| compound | space group | case | functional | remark | result |
|---|---|---|---|---|---|
| FeNaO6Sb2 | R3 | at the lattice parameters of NaFeBi2O6 | v2-sregTM | - | largest local spin magnetic moment μ_spin 3.995 Bohr magnetons |
| CuMnNaSe2 | Cm | - | r²SCAN | - | largest local spin magnetic moment μ_spin 4.250 Bohr magnetons |
| CdLa2MnO6 | R-3 | - | HISS | - | largest local spin magnetic moment μ_spin 2.793 Bohr magnetons |
| monoclinic FeNbO4 | P2/c | +2% equibiaxial strain in (001), other strain components zero | HSE | - | largest local spin magnetic moment μ_spin 4.242 Bohr magnetons |
| Li4O8TiV3 | P-1 | - | PBE+U | - | largest local spin magnetic moment μ_spin 2.440 Bohr magnetons |
| CoLi2O2Se2Sr2 | I4/mmm | - | HSE | - | largest local spin magnetic moment μ_spin 2.449 Bohr magnetons |
| CrGa2O8Te | Cmmm | +1.2% equibiaxial strain in (001) | r²SCAN | - | largest local spin magnetic moment μ_spin 2.132 Bohr magnetons; average in-plane stress (tensile positive) 4.490 GPa |
| C10H24Cu2N4O8 | P-1 | - | SCAN+rVV10 | not the ground state | largest local spin magnetic moment μ_spin 0.633 Bohr magnetons |